Computed values

Formula, Symmetry, Method, Result
tetragonal CdNaRbSe2, #119, DFT-LDA, effective mass of electrons 0.15 m₀
cubic In2Ti6CN, #225, r²SCAN, E_form -0.83 eV atom⁻¹